Simulation summary

crystal & system & functional & remark & result \\
\hline
bare Mo(110) & band of the antisymmetric C-H stretch of CH3 bonded to Al (2 modes per cell) at the reacting site after the step AlHMe2 → AlMe2* + H*, 1.1 nm² cell & r²SCAN+rVV10 & such values missed their lab check in r2SCAN+rVV10; the product may have lower forms & harmonic wavenumber of the band's lowest mode 3080 cm-1; harmonic wavenumber of the band's highest mode 3094 cm-1 \\
hydroxylated α-cristobalite SiO2(101) (single silanols, 4.9 OH/nm²) & band of the wag of CH2 bonded to C and N (mixed with the twist of CH2 bonded to C and N; 2 modes per cell) at the reacting site after the step O-SiMe3* + SiH2(NEt2)2 → O-SiH2(NEt2)* + SiMe3(NEt2) (earlier: SiMe3(NMe2) binds at O-H and loses NMe2 as HNMe2), cell area 1.6 nm² & r²SCAN+rVV10 & such values missed their lab check in r2SCAN+rVV10; the product may have lower forms & harmonic wavenumber of the band's lowest mode 1363 cm-1; harmonic wavenumber of the band's highest mode 1374 cm-1 \\
OH/H2O-terminated GaN(0001) (3:1 ratio, all surface Ga atoms capped) & band of the Ga-O stretch of OH bonded to Ga (mixed with the torsion of OH bonded to Ga; 10 modes per cell), cell area 1.0 nm² & r²SCAN+rVV10 & the slab has an unscreened polarization field & harmonic wavenumber of the band's lowest mode 566 cm-1; harmonic wavenumber of the band's highest mode 633 cm-1; harmonic wavenumber (as seen by a field normal to the surface) 627 cm-1; harmonic wavenumber (as seen by a field parallel to the surface) 592 cm-1 \\
bare α-Al2O3(0001) & band of the C-H stretch of CH3 bonded to N (the lower in wavenumber of 2 such; 4 modes per cell) at the reacting site after the step SiMe2(NMe2)2 → SiMe2(NMe2)* + NMe2*, 1.4 nm² cell & r²SCAN+rVV10 & such values missed their lab check in r2SCAN+rVV10; other bonds also changed, which the equation doesn't show; the product may have lower forms & harmonic wavenumber of the band's lowest mode 2868 cm-1; harmonic wavenumber of the band's highest mode 2913 cm-1; harmonic wavenumber (as seen by a field normal to the surface) 2900 cm-1; harmonic wavenumber (as seen by a field parallel to the surface) 2876 cm-1 \\